DFT results

With HSEsol, we obtain for Sc₂GaN₃ (scandium gallium nitride) (space group P3̄m1) (at the lattice parameters of Sc₂AlN₃) a calculated band-gap energy of 1.83 eV.

With HSE06 hybrid DFT, we obtain for Rb5CuSe3 (space group P-62m) a calculated band-gap energy of 1.31 eV.